We ran DFT (PBE) on gold on the palladium site in ZrTi2PdSi4 (Pm, No. 6) (substituted fraction x = 1/4) (remark: doubtful: the result may have an error that comes from the set-up or the analysis) and found that its doped-site bond distance d_avg, averaged over the 7 nearest neighbours is 2.726 Å.

When oxygen on the phosphorus site in Cu2HfP2 (P-3m1, No. 164) (substituted fraction x = 1/12) is calculated with DFT (PBEsol), the doped-site bond distance d_avg, averaged over the 7 nearest neighbours is 2.705 Å and the per-atom volume change ΔV/V0 is 2.209 %.

When aluminum at a substitutional site in α-Ga (substituted fraction x = 1/32) is calculated with DFT (PBEsol), the doped-site bond distance d_avg, averaged over the 7 nearest neighbours is 2.688 Å and the per-atom volume change ΔV/V0 is 0.096 %.